Calculations on monoclinic F2 Np1 O3 in #12 with r²SCAN shifted to the HSE06 gap + SOC yield a long-wavelength refractive index of 2.05, an electronic contribution to the dielectric constant of 4.21, a refractive index at a wavelength of 589 nm of 2.35, a long-wavelength refractive-index anisotropy of 0.879, an optical anisotropy Δn (589 nm) of 1.350 and a photon energy at which the direct absorption coefficient reaches 1 μm⁻¹ of 1.93 eV.

With r²SCAN shifted to the HSE06 gap + SOC, we obtain for rhombohedral Bi2 O12 S3 in #167 a long-wavelength refractive index of 1.71, an electronic contribution to the dielectric constant of 2.93, a refractive index at a wavelength of 589 nm of 1.75, a long-wavelength refractive-index anisotropy of 0.001, an optical anisotropy Δn (589 nm) of 0.001 and an Abbe number of 26.

Calculations on monoclinic Cs4 Ge1 S6 Si1 in #8 with r²SCAN+rVV10 shifted to the HSE06 gap yield a long-wavelength refractive index of 1.93, an electronic contribution to the dielectric constant of 3.72, a refractive index at a wavelength of 589 nm of 1.99, a long-wavelength refractive-index anisotropy of 0.105, an optical anisotropy Δn (589 nm) of 0.124 and an Abbe number of 23.

Calculations on Tl3BS4 in C2 with r²SCAN shifted to the HSE06 gap + SOC yield a long-wavelength refractive index of 2.92, an electronic contribution to the dielectric constant of 8.54, a refractive index at a wavelength of 589 nm of 3.79, a long-wavelength refractive-index anisotropy of 0.366, an optical anisotropy Δn (589 nm) of 0.350 and a photon energy at which the direct absorption coefficient reaches 1 μm⁻¹ of 2.02 eV.

With r²SCAN shifted to the HSE06 gap + SOC, we obtain for trigonal Bi1 Ge1 O6 Sb1 in #149 a long-wavelength refractive index of 2.14, an electronic contribution to the dielectric constant of 4.57, a refractive index at a wavelength of 589 nm of 2.22, a long-wavelength refractive-index anisotropy of 0.014, an optical anisotropy Δn (589 nm) of 0.022 and an Abbe number of 19.

Calculations on tetragonal Ag1 F6 Ga1 Na1 in #102 with r²SCAN shifted to the HSE06 gap yield a long-wavelength refractive index of 1.59, an electronic contribution to the dielectric constant of 2.52, a refractive index at a wavelength of 589 nm of 1.66, a long-wavelength refractive-index anisotropy of 0.079, an optical anisotropy Δn (589 nm) of 0.130 and a photon energy at which the direct absorption coefficient reaches 1 μm⁻¹ of 2.48 eV.

Calculations on cupromolybdite (Cu₃Mo₂O₉) with r²SCAN shifted to the HSE06 gap yield a long-wavelength refractive index of 2.06, an electronic contribution to the dielectric constant of 4.23, a refractive index at a wavelength of 589 nm of 2.13, a long-wavelength refractive-index anisotropy of 0.076, an optical anisotropy Δn (589 nm) of 0.100 and an Abbe number of 19.

Calculations on tetragonal Ge1 Mg1 N2 in #122 with r²SCAN shifted to the HSE06 gap yield a long-wavelength refractive index of 2.11, an electronic contribution to the dielectric constant of 4.46, a refractive index at a wavelength of 589 nm of 2.17, a long-wavelength refractive-index anisotropy of 0.043, an optical anisotropy Δn (589 nm) of 0.050 and an Abbe number of 29.

With r²SCAN shifted to the HSE06 gap, we obtain for monoclinic Ag3 Bi1 F7 in #8 a long-wavelength refractive index of 2.70, an electronic contribution to the dielectric constant of 7.27, a long-wavelength refractive-index anisotropy of 1.910, an optical anisotropy Δn (589 nm) of 1.002, a photon energy at which the direct absorption coefficient reaches 1 μm⁻¹ of 0.78 eV and a computed absorption onset energy minus bandgap of 0.01 eV.

Calculations on monoclinic Ba1 Ca1 Ge1 O4 in #11 with r²SCAN shifted to the HSE06 gap yield a long-wavelength refractive index of 1.76, an electronic contribution to the dielectric constant of 3.11, a refractive index at a wavelength of 589 nm of 1.79, a long-wavelength refractive-index anisotropy of 0.055, an optical anisotropy Δn (589 nm) of 0.057 and an Abbe number of 48.

With r²SCAN shifted to the HSE06 gap + SOC, we obtain for Cs3BiV2O8 in P-3m1 a long-wavelength refractive index of 1.98, an electronic contribution to the dielectric constant of 3.90, a refractive index at a wavelength of 589 nm of 2.04, a long-wavelength refractive-index anisotropy of 0.009, an optical anisotropy Δn (589 nm) of 0.019 and an Abbe number of 20.

Calculations on orthorhombic F4 Ni1 Sr1 in #36 with r²SCAN+U shifted to the HSE06 gap yield a long-wavelength refractive index of 1.51, an electronic contribution to the dielectric constant of 2.28, a refractive index at a wavelength of 589 nm of 1.52, a long-wavelength refractive-index anisotropy of 0.026, an optical anisotropy Δn (589 nm) of 0.028 and an Abbe number of 79.

Calculations on monoclinic K2 Pm1 Se4 Sm1 in #10 with r²SCAN+rVV10 shifted to the HSE06 gap yield a long-wavelength refractive index of 2.30, an electronic contribution to the dielectric constant of 5.28, a refractive index at a wavelength of 589 nm of 2.46, a long-wavelength refractive-index anisotropy of 0.138, an optical anisotropy Δn (589 nm) of 0.193 and a photon energy at which the direct absorption coefficient reaches 1 μm⁻¹ of 3.26 eV.

With r²SCAN+U shifted to the HSE06 gap, we obtain for monoclinic Cr3 O14 P4 Sr1 in #14 a long-wavelength refractive index of 1.66, an electronic contribution to the dielectric constant of 2.74, a refractive index at a wavelength of 589 nm of 1.67, a long-wavelength refractive-index anisotropy of 0.022, an optical anisotropy Δn (589 nm) of 0.022 and an Abbe number of 66.

With r²SCAN shifted to the HSE06 gap, we obtain for hexagonal Gd1 H9 Re1 in #194 a long-wavelength refractive index of 3.96, an electronic contribution to the dielectric constant of 15.7, a long-wavelength refractive-index anisotropy of 2.512, an optical anisotropy Δn (589 nm) of 2.022, a photon energy at which the direct absorption coefficient reaches 1 μm⁻¹ of 0.73 eV and a computed absorption onset energy minus bandgap of 0.15 eV.

With r²SCAN+U shifted to the HSE06 gap, we obtain for monoclinic Co1 Fe1 La2 O8 Sr2 in #6 a long-wavelength refractive index of 2.36, an electronic contribution to the dielectric constant of 5.56, a refractive index at a wavelength of 589 nm of 2.47, a long-wavelength refractive-index anisotropy of 0.376, an optical anisotropy Δn (589 nm) of 0.493 and a photon energy at which the direct absorption coefficient reaches 1 μm⁻¹ of 1.74 eV.